| Crystal | Theory | Remark | Migration barrier of the pair of substitutional Co and a vacancy on Rh sites (along [001]) [eV] | Migration barrier of the pair of substitutional Co and a vacancy on Rh sites (along [1-30]) [eV] |
|---|---|---|---|---|
| Co diffusion along the Σ5 (310)[001] symmetric tilt grain boundary in fcc Rh | GGA-PBEsol | the same calculation in r2SCAN missed its lab check | 0.97 | 1.11 |